Calculated properties

Within SCAN, Rh substituting for Pd in pyrite-type PdN2 in Pa-3 (1 in 8) (remark: doubtful: it includes the strain energy of another functional's geometry) is found to have an energy of substitution of -0.74 eV. Within HSE06, monoclinic Ga2Ni8Sb in C2/m, No. 12 (remark: doubtful: it includes the strain energy of another functional's geometry) is found to have an E_f of -0.20 eV/atom. Within HSE06, a cubic AlRhRuTi(1 1 0) slab in F-43m, No. 216 (10.6 Å thick film) is found to have a calculated bandgap energy of 0.00 eV. Within PET-OMat-S (machine-learned potential), trigonal WNbSi2C4 in P3m1, No. 156 is found to have an E_f of 0.13 eV/atom. Within PBEsol, Rh substituting for Co in Co3Si in P63/mmc (1 in 18) is found to have an electronic density of states near the Fermi level (within about 0.4 eV) of 1.334 states/eV per atom. Within optB88-vdW, the (10-10) surface of Sc6PtSe2 in P-62m (6.5 Å film) is found to have an electronic density of states near the Fermi level (within about 0.2 eV) of 1.394 states/eV per atom. Within rev-vdW-DF2, an orthorhombic GaZn3Cu(1 0 0) slab in Cmcm, No. 63 (8.6 Å thick film) (remark: doubtful: it includes the strain energy of another functional's geometry) is found to have a surface energy of 0.84 J m⁻². The neutral V_Ag defect in rhombohedral Ag3Mg4 in R-3, No. 148 (in the silver-rich limit, using a cell of 28 atoms) was studied in LDA (remark: doubtful: it includes the strain energy of another functional's geometry), where its formation energy equals 0.92 eV. The neutral V_Ta defect in orthorhombic TaBiO4 in Pnc2, No. 30 (pure-element reservoirs, 24-atom supercell) was studied in HSE06 (remark: doubtful: it includes the strain energy of another functional's geometry), where its formation energy equals 15.46 eV. As substituting for Po (6-fold site) in RaPo3 in P4/mbm (1 in 24) was studied in r²SCAN+D3(BJ) (remark: doubtful: the moment doesn't fit the electron count, so bands are partly filled on this k-mesh), where its calculated max. energy gap near E_F equals 0.584 eV and its calculated E_gap (HOMO-LUMO) equals 0.000 eV. The Ta_Hf defect in hexagonal Bi5HfLa3 in P63/mcm, No. 193 (sublattice concentration 1/4) was studied in r2SCAN, where its energy of substitution equals 1.50 eV. Within r2SCAN, the (110) surface of FeCo5Al4 in P4/mmm (8.0 Å film) is found to have a calculated bandgap energy of 0.00 eV. The In_Sn defect in orthorhombic ordered Sn0.125Si0.375Ge0.5 in Fmm2, No. 42 (sublattice concentration 1/4) was studied in MS1 (remark: doubtful: it includes the strain energy of another functional's geometry), where its energy of substitution equals 0.66 eV. monoclinic ordered In0.25Ga0.75As0.25Sb0.75 in Pm, No. 6 was studied in r2SCAN, where its lattice constant a equals 7.114 angstrom, its length of lattice vector b equals 4.314 angstrom and its unit cell dimension c equals 7.509 angstrom. Within r2SCAN, the neutral V_Bi defect in monoclinic BiAgSrSe3 in P21/m, No. 11 (24 atoms per supercell) is found to have an average nearest-neighbor outward relaxation at the defect site of 0.026 angstrom and a largest displacement of a host atom of 0.300 angstrom. The neutral N_i defect in monoclinic Ni7Sc3B2 in C2/m, No. 12 (pure-element reservoirs, 36-atom supercell) was studied in OFR2 (remark: doubtful: it includes the strain energy of another functional's geometry), where its formation energy equals -0.44 eV. Within PBEsol, tetragonal ordered ZrRh6Al0.5Ga0.5 in I4/mmm, No. 139 is found to have an E_f of -0.53 eV/atom. Within PET-OMAD-S (machine-learned potential), the Au_Zn defect (5-fold site) in orthorhombic Ga4Zn3PtSr2 in C222, No. 21 (sublattice concentration 1/9) is found to have an energy of substitution of -0.70 eV. Within r²SCAN+rVV10, the (110) surface of Ti5CN4 in I4/mmm (6.3 Å film) is found to have a work function φ of 3.03 eV. Within r2SCAN, the Au_Mg defect in calcium titanate-type Al2MgO4 (sublattice concentration 1/10) is found to have a total spin moment per cell of 1 Bohr magnetons and a largest atomic spin magnetic moment of 0.507 Bohr magnetons. trigonal FeBaTeO6 in P312, No. 149 was studied in r2SCAN (remark: doubtful: the run may have ended in a false, metastable or unconverged electronic or spin state), where its largest atomic spin magnetic moment equals 3.419 Bohr magnetons. Be substituting for Pd in PdIn in Pm-3m (1 in 16) was studied in HSE06, where its electronic density of states near the Fermi level (within about 0.4 eV) equals 0.269 states/eV per atom. Within PBEsol, the Fe_Al defect (site 1 of 2) in D022 Al3Ta (sublattice concentration 1/27) is found to have an electronic density of states near the Fermi level (within about 0.4 eV) of 0.292 states/eV per atom, a spin polarization near the Fermi level of -17.62 %, a total spin moment per cell of 3.267 Bohr magnetons and a largest atomic spin magnetic moment of 2.609 Bohr magnetons. Within r²SCAN+D3(BJ), LaZnSi in I41md is found to have an electronic density of states near the Fermi level (within about 0.4 eV) of 0.588 states/eV per atom. Within HSEsol, a (101) film of Hf2Ni2Ga (about 12 Å thick (on the ordered crystal's own axes), with Co for the outermost Ni) is found to have an electronic density of states near the Fermi level (within about 0.2 eV) of 0.470 states/eV per atom. O substituting for N (next to 6 W) in V2W3C2N3 in P3m1 (1 in 12) was studied in HSE06, where its electronic density of states near the Fermi level (within about 0.4 eV) equals 0.224 states/eV per atom. Within PBEsol, UPS in P4/nmm is found to have a lattice constant a of 3.713 angstrom, a unit cell dimension c of 7.756 angstrom, a theoretical density of 9.351 g/cc, an avg. NN distance r_NN of 2.672 angstrom and a minimum interatomic distance of 2.625 angstrom. In experiments on UPS (P4/nmm), a = 3.813, c = 7.981 Å (ZrSiS type). Within PBEsol, the (010) surface of Sr2Ir2CuSi3 in Amm2 (10.5 Å film) is found to have a work function φ of 3.61 eV. Within N12, a tetragonal Ag2Au2La(1 0 0) slab in I4/mmm, No. 139 (10.0 Å thick film) is found to have a surface energy of 0.99 J m⁻². a monoclinic Zr5NO2(1 0 0) slab in C2/c, No. 15 (10.1 Å thick film) was studied in r²SCAN+rVV10, where its work function φ equals 3.29 eV. Within r2SCAN, tetragonal PdTa8 in I4/mmm, No. 139 is found to have a lattice constant a of 9.690 angstrom, a unit cell dimension c of 3.380 angstrom, a theoretical density of 16.26 g/cc, an avg. NN distance r_NN of 2.833 angstrom and an avg. distance from Ta to its 8 NNs of 2.841 angstrom. monoclinic Sr5Si4 in C2/m, No. 12 was studied in r²SCAN+D3(BJ)-ATM, where its E_f equals -0.51 eV/atom.